Simulation summary

With HSE, we obtain for a nearest-neighbor Y_Al–N_i pair in wurtzite AlN in #186 (charge 0, spin 1/2, about Cs symmetry, nucleus: Al with 4 N at 1.90 to 1.92 Å, 2.96 Å from the atom with the most spin) (remark: the isotropic part lacks core polarization) an isotropic ²⁷Al hyperfine coupling a of -2.50 MHz and an axial ²⁷Al hyperfine coupling b (A∥ = a + 2b) of 0.44 MHz.
With HSE, we obtain for a nearest-neighbor Cl_O–Zr_Al pair in α-Al2O3 (charge 0, spin 1, about C1 symmetry, nucleus: Al with 6 O at 1.82 to 2.00 Å, 3.72 Å from the atom with the most spin) (remark: the ground state is unsure; the isotropic part lacks core polarization) an isotropic ²⁷Al hyperfine coupling a of 10.7 MHz and an axial ²⁷Al hyperfine coupling b (A∥ = a + 2b) of 0.57 MHz.